PBEsol on HSE06 geometries run on SiO2 on Si(001) under 1.5% biaxial tension, Si dangling bond (backed by two Si and one O) (charge +1; 1.0 Å into the Si from the interface; nearest its centre are Si at 0.0 Å, O at 1.6 Å and Si at 2.3 Å) in a stack (remark: atoms' shifts narrowly missed their lab check; one small model of the interface) finished: defect-induced O 1s XPS binding energy shift in the initial-state approximation for the one atom of the higher-valued of 2 types located 3.9 Å from the center of the defect = 0.51 eV, defect-induced O 1s BE shift in the initial-state approximation (one atom, 4.0 Å from the defect center) = 0.31 eV, defect-induced Si 2p BE shift in the initial-state approximation (one atom, 4.1 Å from the defect center) = 0.34 eV
PBEsol on HSE06 geometries run on HfO2/SiO2 gate stack on Si(001), Si dangling bond (backed by two Si and one O) with added OH (charge 0; 0.2 Å into the amorphous SiO2 from the Si/SiO2 interface at the channel's upper face; nearest its centre are O at 0.5 Å, H at 1.0 Å and Si at 1.3 Å) in a stack (remark: atoms' shifts narrowly missed their lab check; one small model of the interface) finished: defect-induced O 1s BE shift in the initial-state approximation (one atom, 3.7 Å from the defect center) = 0.08 eV, defect-induced Si 2p BE shift in the initial-state approximation (one atom, 3.9 Å from the defect center) = -0.02 eV, initial-state Si 2p BE shift due to the defect for the atom with the lower of 2 distinct values 4.0 Å from its center = -0.01 eV, defect-induced Si 2p XPS binding energy shift in the initial-state approximation for the one atom of the higher-valued of 2 types located 4.0 Å from the center of the defect = 0.07 eV, defect-induced Si 2p BE shift in the initial-state approximation (one atom, 4.1 Å from the defect center) = 0.06 eV, defect-induced Si 2p BE shift in the initial-state approximation (one atom, 4.7 Å from the defect center) = -0.01 eV